Li5AlO4 (P2/m) / DFT-r2SCAN / electron effective mass 0.62 mₑ
In3Al3Sb2As4 (P3m1), pressurized to 1 GPa / DFT-PBEsol / volume 27.1 A^3/atom